Sb<sub>2</sub>Se<sub>2</sub>Te, nanosheet, -1.5% equibiaxial in-plane strain by HSE06@PBE → computed E<sub>g</sub> (direct) 1.373 eV
InGa<sub>2</sub>PAs<sub>2</sub> (I-4m2, no. 119) by MACE-MPA-0 (machine-learned potential) → mean atomic volume 24.6 Å³/atom